Calculated properties

Compound; Symmetry; Functional; Result
MgHf2ZrN; P4/mmm; r²SCAN; avg. Im ε_inter for λ from 800 to 2500 nm 23
Zr₆PdSn₂; P6̄2m, #189; r²SCAN; "ε″ (interband, 0.5 eV) 44; ε″ (interband, 0.75 eV) 31; ε″ (interband, 1 eV) 24; ε″ (interband, 1.25 eV) 30; ε″ (interband, 1.5 eV) 29; ε″ (interband, 2 eV) 19"
Ag₂AuGeTe₄; I4̄2m, #121; r2SCAN+rVV10; "ε″ (interband, 3 eV) 6.7; ε″ (interband, 5 eV) 8.6"
ScZr₂Zn₂; Cmcm, #63; r²SCAN; net spin moment 0.00 Bohr magnetons per atom